Simulation summary

formula	system	theory	remark	N-C bond distance [Å]	d(N–Si_surf) [Å]	height along the surface normal, measured from the adsorbate-free slab's topmost heavy atom [Å]
bare Si(100) in the p(2×2) buckled-dimer reconstruction	N atom (in C2H6N; bonded to 2 C, and to Si of the surface) of reacted SiH(NMe2)3 (split into C4H13N2Si (on Si) and C2H6N (on Si)), coverage 0.85 × 10¹⁴ cm⁻²	r2SCAN+rVV10	other products may be lower	1.45	1.74	1.3